DFT results

TiTa3Re4 (01-18) [R-3m] | DFT (r2SCAN) | surface energy: 3.4 J/m2
BaCa7Mn15BeP16 [P3m1] | hybrid DFT (HSE06) | calculated energy band gap: 1.1 eV